Computed values

| Formula | Space group | System | Theory | Remark | Result |
|---|---|---|---|---|---|
| InP | - | As replacing In (As_In), +2 charge state, excluding phonon scattering by free carriers | PBEsol (partly with r2SCAN force constants) + T-matrix and Boltzmann transport | the same calculation in r2SCAN missed its lab check on dopants that give free carriers; the defect's scattering is probably a little low | critical defect density n_c for a 10% loss of lattice thermal conductivity (LTC) at room temperature 7.2e+18 cm^-3; critical defect density n_c for a 50% loss of lattice thermal conductivity (LTC) at room temperature 1.3e+20 cm^-3 |
| gaseous TiF3 | - | name: titanium trifluoride | r2SCAN-D4//ωB97X-D3(BJ) | not checked against measurements | AIE 9.05 eV; EA (vertical) 0.75 eV; AEA 0.86 eV; VDE of the anion 1.09 eV |
| gas-phase reaction SiBr3I → SiBr3 + I | - | - | a collision-limit estimate on r2SCAN-D4//PBE0-D3(BJ) with Lindemann falloff | not checked against measurements | decadic logarithm of the maximum rate coefficient in s⁻¹ at 300 °C in 100 Pa of N2 -9.0 |
| rubidium–mercury neutral-atom pair in isolation | - | lowest-energy electronic solution found, vs. two non-interacting atoms | scalar-relativistic ωB97M-V | not checked against measurements | pair interaction energy at an interatomic distance of 0.8 Å 670.2 eV; pair interaction energy at an interatomic distance of 0.9 Å 413.6 eV; pair interaction energy at an interatomic distance of 1 Å 260.2 eV; pair interaction energy at an interatomic distance of 1.1 Å 167.8 eV; pair interaction energy at an interatomic distance of 1.2 Å 110.8 eV; pair interaction energy at an interatomic distance of 1.3 Å 74.64 eV |
| N on O's site in amorphous Ga-Zn oxide (Ga:Zn = 1:1) | - | at an O site originally bonded to Ga at 1.83 Å, Ga at 1.84 Å, Zn at 1.98 Å | r²SCAN | a learned potential made the glass; not checked against measurements, and a related check on crystals missed; one site in one model | V_O filling energy per ½N2 (charge 0 vacant, -1 occupied, ε_F at the CBM, negative if energy is released) -0.88 eV; V_O filling energy per ½N2 (charge +2 vacant, -1 occupied, ε_F at the CBM, negative if energy is released) -2.23 eV |
| gas-phase electron-impact dissociative ionization e + GaO(OH) → Ga(OH)⁺ + O + 2e | - | - | CCSD(T)//ωB97X-D3(BJ) | not checked against measurements | reaction threshold energy from thermochemistry at 0 K 12.95 eV |
| amorphous oxide with a metal composition of In:Ga:Zn = 1:2:1 | - | O atom (bonded to 1 In, 1 Ga and 1 Zn; 2.21 Å from the defect) at an O vacancy (charge +2; the missing O was bonded to 1 In and 2 Ga; nearest metals Ga at 2.0 Å, In at 2.4 Å, Ga at 2.6 Å, Zn at 2.6 Å and In at 3.2 Å) | LAK on r2SCAN geometries | such values missed their lab check; a learned potential made the glass; includes a lasting rearrangement of the glass | ¹⁷O quadrupole coupling constant (C_Q) 5.61 MHz |
| baddeleyite-type HfO2 | - | Sn replacing Hf (Sn_Hf), charge state q = 0 | HSE06 | - | 4th shortest Sn–O interatomic distance 2.11 Å; Sn–O stretching force constant for the 4th nearest O atom 5.0 eV/Å²; 5th shortest Sn–O interatomic distance 2.13 Å; Sn–O stretching force constant for the 5th nearest O atom 4.2 eV/Å²; 6th shortest Sn–O interatomic distance 2.19 Å; Sn–O stretching force constant for the 6th nearest O atom 1.1 eV/Å² |
| SiCl3I(a) → SiCl3(a) + I(a) on the Si-terminated (10-12) face of TaSi2 | - | - | harmonic transition-state theory on r2SCAN+rVV10//rev-vdW-DF2 | the same calculation in rev-vdW-DF2 missed its lab check on barriers; the surface itself rearranges | log10 k_b (s⁻¹ per site, unit coverages) at 300 °C -2.7 |
| amorphous MoO3 slab with a surface OH density of 4.1 per nm², modeling the native oxide on molybdenum | - | bis(tert-butylimido)bis(dimethylamido)molybdenum adsorbed, supercell area of 1.46 nm² | transition-state theory on HSE06-D3(BJ)//r2SCAN+rVV10 | not checked against measurements; an electron probably moves on adsorption; one patch of a glass that a learned potential made; the adsorbed molecule is an ion | Arrhenius activation energy of molecular desorption at 250 °C 1.63 eV; base-10 logarithm of the rate constant for desorption of the intact molecule in s⁻¹ at 150 °C 0.3; base-10 logarithm of the rate constant for desorption of the intact molecule in s⁻¹ at 250 °C 4.1; base-10 logarithm of the rate constant for desorption of the intact molecule in s⁻¹ at 350 °C 6.6; base-10 logarithm of the rate constant for desorption of the intact molecule in s⁻¹ at 450 °C 8.4 |
| MIM capacitor stack with an amorphous ZrO2 dielectric, TiN(001) electrodes and 5.2 added O atoms per nm² | - | - | GGA-PBEsol | one small model of the interface | number of electrons gained by the electrode per unit interface area from Bader analysis -5.18 per nm² |
| Rh | Fm-3m, no. 225 | substitutional Se atom (Se_Rh) | LAK + defect scattering theory | - | Δρ_0/c in the dilute limit 4.20 μΩ cm per at.% |